Simulation summary

crystal  system  method  remark  result
t-phase Hf0.5Zr0.5O2 (P42/nmc) with 18.8% Dy (cation-site basis) and 4.69% compensating O vacancies (O-site basis)  σ = 0, single SQS configuration, Hf13Zr13Dy6O61  DFT-r2SCAN  the same calculation in r2SCAN+rVV10 missed its lab check; the tetragonal cell is distorted, and is tetragonal only on average; nearer to cubic than to tetragonal  mean static dielectric constant at fixed strain 30.9; lowest principal low-frequency permittivity at constant strain, electronic plus ionic 27.2; middle principal static relative permittivity at fixed strain 28.1; highest principal static k value at fixed strain 37.3
polar Pca2₁ orthorhombic ZrO2  (011) layer biaxially strained by -1%  r²SCAN+rVV10  not checked against measurements  mean static dielectric constant at fixed strain 24.3; out-of-plane static relative permittivity of the film, strain-clamped 26.2; average high-frequency dielectric constant ε∞ 5.07; static relative permittivity εr along the long axis a at constant strain 20.7; strain-clamped static dielectric constant εbb 26.2; clamped static relative permittivity along the polar axis c 26.0
Si-doped tetragonal Hf0.5Zr0.5O2 (P42/nmc) with 12.5% of the cation sites substituted  σ = 0, single SQS configuration, Hf14Zr14Si4O64  DFT-PBEsol  the same calculation in r2SCAN+rVV10 missed its lab check; the tetragonal cell is distorted, and is tetragonal only on average; the cell is held, and may deform if free  mean static dielectric constant at fixed strain 31.1; lowest principal low-frequency permittivity at constant strain, electronic plus ionic 20.7; middle principal static relative permittivity at fixed strain 35.1; highest principal static k value at fixed strain 37.5
(V + N)-doped rutile TiO2 (8-f.u. cell, 1 Ti replaced with V, 1 O replaced with N)  Cm symmetry, lowest in energy of the configurations tested, zero-stress cell, axes as in ideal rutile (a ≤ b), single domain at constant strain and 0 K  DFT (LDA)  the same calculation in r2SCAN+rVV10 missed its lab check; the cell is polar, so this may be a frozen ferroelectric's response; undoped rutile TiO2 comes out much too soft  average static permittivity ⟨εs⟩ 135; static dielectric constant along a 108; b-axis static k value 108; static dielectric constant along c 190
HfO2 with the monoclinic P21/c structure, In acceptors on 6.25% of the cation sublattice, O-site vacancies (1.56%) providing charge compensation  on a (001) polar-phase template at -2% epitaxial strain, in its own energetically favored orientation, one Hf30In2O63 quasirandom configuration  DFT-r2SCAN  not checked against measurements  mean static dielectric constant at fixed strain 16.6; strain-clamped static relative permittivity normal to the film, longest cell axis out of plane and unique twofold axis in plane 14.5; average high-frequency dielectric constant ε∞ 4.54; lowest principal low-frequency permittivity at constant strain, electronic plus ionic 14.0; middle principal static relative permittivity at fixed strain 17.6; highest principal static k value at fixed strain 18.2
ZrO2 with the monoclinic P21/c structure and 6.25% cationic substitution by Ti  σ = 0, single SQS configuration, Zr30Ti2O64  DFT-HSE06  -  mean static dielectric constant at fixed strain 20.8; lowest principal low-frequency permittivity at constant strain, electronic plus ionic 16.9; middle principal static relative permittivity at fixed strain 21.4; highest principal static k value at fixed strain 24.2
polar Pca2₁ orthorhombic Hf0.5Zr0.5O2  (001) film, -1% epitaxial strain, one Hf16Zr16O64 SQS supercell  r²SCAN+rVV10  not checked against measurements  mean static dielectric constant at fixed strain 22.0; out-of-plane static relative permittivity of the film, strain-clamped 23.2; average high-frequency dielectric constant ε∞ 4.90; static relative permittivity εr along the long axis a at constant strain 19.4; strain-clamped static dielectric constant εbb 23.5; clamped static relative permittivity along the polar axis c 23.2
polar orthorhombic (Pca21) ZrO2 with Lu on 3.12% of the cation sites and Ta on 3.12% of the cation sites  σ = 0, single SQS configuration, Zr30LuTaO64  r²SCAN+rVV10  -  mean static dielectric constant at fixed strain 25.0; static relative permittivity εr along the long axis a at constant strain 21.5; strain-clamped static dielectric constant εbb 27.0; clamped static relative permittivity along the polar axis c 26.6
t-phase Hf0.25Zr0.75O2 (P42/nmc) with 6.25% Ba (cation-site basis) and 3.12% compensating O vacancies (O-site basis)  σ = 0, single SQS configuration, Zr23Hf7Ba2O62  DFT (LDA)  the same calculation in r2SCAN+rVV10 missed its lab check; the tetragonal cell is distorted, and is tetragonal only on average; linear only in small fields  mean static dielectric constant at fixed strain 32.8; lowest principal low-frequency permittivity at constant strain, electronic plus ionic 28.4; middle principal static relative permittivity at fixed strain 31.6; highest principal static k value at fixed strain 38.3
Hf0.5Zr0.5O2 in the tetragonal P42/nmc phase with 12.5% indium and 12.5% niobium substitution on the cation sublattice  σ = 0, single SQS configuration, Hf12Zr12In4Nb4O64  DFT-HSE06  the same calculation in r2SCAN+rVV10 missed its lab check; the tetragonal cell is distorted, and is tetragonal only on average; the cell is held, and may deform if free; linear only in small fields; functionals disagree widely  mean static dielectric constant at fixed strain 59.4; lowest principal low-frequency permittivity at constant strain, electronic plus ionic 18.6; middle principal static relative permittivity at fixed strain 69.6; highest principal static k value at fixed strain 90.0
polar orthorhombic (Pca21) Hf0.5Zr0.5O2 with Gd on 6.25% of the cation sites and Ta on 6.25% of the cation sites  σ = 0, single SQS configuration, Hf14Zr14Gd2Ta2O64  DFT-HSE06  -  mean static dielectric constant at fixed strain 23.6; static relative permittivity εr along the long axis a at constant strain 20.3; strain-clamped static dielectric constant εbb 25.9; clamped static relative permittivity along the polar axis c 24.6
Lu-Ta co-doped m-Hf0.5Zr0.5O2 (P21/c), 6.25 cat% Lu and 6.25 cat% Ta  σ = 0, single SQS configuration, Hf14Zr14Lu2Ta2O64  DFT (LDA)  -  mean static dielectric constant at fixed strain 18.7; lowest principal low-frequency permittivity at constant strain, electronic plus ionic 15.2; middle principal static relative permittivity at fixed strain 19.6; highest principal static k value at fixed strain 21.5